Simulation summary

Formula; Space group; Method; Average volume per atom [Å³ per atom]
lanthanum ruthenium germanide LaRu₂Ge₂; I4/mmm; GGA-PBE; 19.1
HgSeTeZn; R3m; GGA-PBEsol; 28.9